Simulation summary

bare W(110), Cl atom (bonded to 3 W of the surface) of the adsorbed product of the step MoO2Cl2 → MoO2Cl* + Cl*, coverage 0.88 per nm² by r²SCAN+rVV10 (remark: the product may have lower forms) -> minimum Cl–W bond distance to the substrate 2.47 Å, longest Cl–W bond length to the surface 2.59 Å, Δz above the uppermost heavy atom of the adsorbate-free surface 1.9 Å